film of FeBO₃(0001) on Te₂O₅(100) by r2SCAN+rVV10 with HSE06 band edges -> valence band offset (film relative to the substrate) 0.380 eV, conduction band offset (film relative to the substrate) 0.778 eV
film of LaInO₃(100) on BaSnO₃(110) by r2SCAN+rVV10 with HSE06 band edges -> valence band offset (film relative to the substrate) 0.429 eV, conduction band offset (film relative to the substrate) 2.19 eV [expt.: the interface of BaSnO3 with LaInO3 (perovskite): conduction band offset = 1.6 eV (in size, approximate)]